Calculated properties

Compound; Symmetry; Functional; Result
NbZnGaAl; I-4m2; DFT-r2SCAN; ΔHf -0.31 eV atom⁻¹
MoAsTe2; P-3m1; optB86b-vdW; total magnetic moment per atom 0.00 μB/atom